Task: estimate the rev-vdW-DF2//r2SCAN+rVV10 result for the reaction O-[C3H9Si]* + HfCp(NMe2)3 → O-Hf(C5H5)(NMe2)2* + [C3H9Si]NMe2 (HfCp(NMe2)3 = (cyclopentadienyl)tris(dimethylamido)hafnium) at a full inhibitor layer of (dimethylamino)trimethylsilane (bound by SiMe3(NMe2) + H* → SiC3H9* + C2H7N; 2.8 per nm²) on amorphous SiO2 with 4.1×10¹⁴ OH/cm² (1.45 nm² cell) (remark: not checked against measurements; an unconfirmed saddle; one patch of a glass that a learned potential made; the slab has a lower form).
Answer: transition-state energy (relative to the separated reactants) 2.21 eV and activation barrier (from the adsorbed state) 2.75 eV

Q: What does rev-vdW-DF2//r2SCAN+rVV10 give for the reaction Ru(dmbd)(CO)3 → C9H9O3Ru* + H* (by C-H scission; Ru(dmbd)(CO)3 = tricarbonyl(2,3-dimethylbutadiene)ruthenium) at a full inhibitor layer of (dimethylamino)trimethylsilane (bound by SiMe3(NMe2) → SiC5H14N* + ½ H2; 1.9 per nm²) on clean ruthenium (0001) surface (1.57 nm² cell) (remark: not checked against measurements; the inhibitors move aside, over an unknown barrier)?
A: The transition-state energy (relative to the separated reactants) is 0.90 eV, the activation barrier (from the adsorbed state) is 1.35 eV, the shift of the transition-state energy by the inhibitor (inhibited less uninhibited surface, each at its best site) is 4.08 eV and the reaction energy (from the separated reactants to the adsorbed products) is 0.14 eV.

Task: estimate the RPBE//r2SCAN+rVV10 result for the reaction HfCp2Cl2 → C10H9Cl2Hf* + H* (by C-H scission; HfCp2Cl2 = dichlorobis(cyclopentadienyl)hafnium) on clean molybdenum (110) surface (1.12 nm² cell) (remark: r2SCAN+rVV10 missed its lab check on barriers; from a constrained structure, not a true saddle).
Answer: transition-state energy (relative to the separated reactants) 0.25 eV

Task: estimate the HSE06-D3(BJ)//r2SCAN+rVV10 result for the reaction O-H* + MoO2Cl2 → O-MoO2Cl* + HCl at a full inhibitor layer of (dimethylamino)trimethylsilane (bound by SiMe3(NMe2) + H* → SiC3H9* + C2H7N; 2.5 per nm²), less one molecule per cell, on amorphous Si2N2O with 1.7 NH2, 3.4 OH and 3.4 NH per nm² (1.18 nm² cell) (remark: not checked against measurements; its edge-sharing tetrahedra may be unusually reactive; one patch of a glass that a learned potential made; the slab has a lower form).
Answer: transition-state energy (relative to the separated reactants) -0.74 eV, activation barrier (from the adsorbed state) 0.52 eV and reaction energy (from the separated reactants to the separated products) -0.55 eV